When a neutral B interstitial in Ti3VC2N2 [Cm] (32-atom cell) is calculated with AM05, the density of states within about 0.4 eV of the Fermi level is 0.382 states/eV per atom.
When a P_Se center in In3Se4 [P-43m] (1 of 16 replaced) is calculated with GGA-PBEsol, the density of states within about 0.4 eV of the Fermi level is 0.303 states/eV per atom.
When a Ga_B center in diiron boride (Fe2B) [I4/mcm] (with 6.25% gallium) is calculated with r²SCAN, the density of states within about 0.4 eV of the Fermi level is 0.479 states/eV per atom, the spin polarisation near the Fermi level is -37.85 %, the net spin moment of the cell is 72.16 μB and the largest spin moment on one atom is 2.447 μB.
When InBi [I4/m] is calculated with r²SCAN, the density of states within about 0.4 eV of the Fermi level is 0.493 states/eV per atom.
When Au3In4Sn2 [P-3m1] is calculated with AM05, the density of states within about 0.4 eV of the Fermi level is 0.369 states/eV per atom.
We ran N12 on LaMnRuC2 [I-4m2] and found that its density of states within about 0.4 eV of the Fermi level is 0.738 states/eV per atom, its spin polarisation near the Fermi level is -23.99 % and its largest spin moment on one atom is 1.403 μB.
We ran HISS on La substituting for Zr in ZrS [P4/nmm] (1 in 16) and found that its density of states within about 0.4 eV of the Fermi level is 0.446 states/eV per atom.
When a V_U⁰ center in UMn4P2 [P42/mnm] (28-atom supercell) is calculated with MS-PBEl (remark: doubtful), the density of states within about 0.4 eV of the Fermi level is 1.043 states/eV per atom, the spin polarisation near the Fermi level is -17.79 %, the net spin moment of the cell is 17.09 μB and the largest spin moment on one atom is 1.465 μB.
We ran LDA on a Ni_Al⁰ center (site 4 of 4) in Rh2Ni5Al7 [P2/m] (28-atom supercell) and found that its density of states within about 0.4 eV of the Fermi level is 0.506 states/eV per atom.
We ran v2-sregTM on Ca3Mg2Ga [C2/m] and found that its density of states within about 0.4 eV of the Fermi level is 0.698 states/eV per atom.
When CrPd5P [P4/mmm] is calculated with BLYP, the density of states within about 0.4 eV of the Fermi level is 0.681 states/eV per atom, the spin polarisation near the Fermi level is 67.53 % and the largest spin moment on one atom is 3.478 μB.
We ran GGA-PBEsol on a neutral Al vacancy in Zr2AlC [R-3m] (28-atom cell) and found that its density of states within about 0.4 eV of the Fermi level is 0.453 states/eV per atom.